Calculated properties

crystal	symmetry	case	theory	remark	solute–vacancy binding energy (positive = attractive) [eV]
cubic Al1 Os1	Pm-3m	vacancy-mediated migration of Li, on the Os sublattice, in a pair with one Os vacancy	PBEsol on r2SCAN geometries	not checked against measurements	0.27
HfN	Fm-3m	Ga migration by the vacancy mechanism, on N's site, paired with a vacancy of N	RPBE on r2SCAN geometries	not checked against measurements	0.21
tetragonal niobium trialuminide	I4/mmm	vacancy-mediated migration of Ag, on the Al sublattice, in a pair with one Al vacancy	PBEsol on r2SCAN geometries	not checked against measurements	-0.16
tetragonal iridium oxide	P4₂/mnm	vacancy-mediated migration of Be, on the Ir sublattice, in a pair with one Ir vacancy	PBEsol on r2SCAN geometries	not checked against measurements; a structure wasn't relaxed in its final electronic state	-0.01
cubic Ru1 Ti1	Pm-3m	vacancy-mediated migration of Na, on the Ti sublattice, in a pair with one Ti vacancy	optB86b-vdW on r2SCAN geometries	not checked against measurements; may not be converged with the cell's size	-0.49